Simulation summary

Compound  Space group  System  Functional  Remark  C 1s binding energy shift relative to defect-free bulk in the initial-state approximation (single atom 1.2 Å from the defect centre) [eV]  Carbon 1s initial-state chemical shift in binding energy, referenced to the perfect lattice and averaged over the 2 atoms in the lower-valued of 2 distinct sets lying 2.5 Å from the centre of the defect [eV]  Carbon 1s initial-state chemical shift in binding energy, referenced to the perfect lattice and averaged over the 2 atoms in the higher-valued of 2 distinct sets lying 2.5 Å from the centre of the defect [eV]  Si 2p binding energy shift relative to defect-free bulk in the initial-state approximation (single atom 2.7 Å from the defect centre) [eV]  Initial-state C 1s core-level binding-energy shift relative to the perfect crystal (single atom 3.4 Å from the defect center, lower value of the 2 inequivalent sites at that distance) [eV]  Initial-state ΔE_B(C 1s) w.r.t. perfect crystal (one atom at r = 3.4 Å from defect center, higher-valued of 2 site types at this r) [eV]
4H-silicon carbide  P6₃mc  Al–Ti complex (Al_Si–Ti_Si), 4H polytype, charge -1, on the Si site with 4 C at 1.89 to 1.90 Å and the Si site with 4 C at 1.88 to 1.89 Å  r2SCAN  such values missed their lab check  -1.20  -1.05  -0.73  -0.47  -1.01  -0.68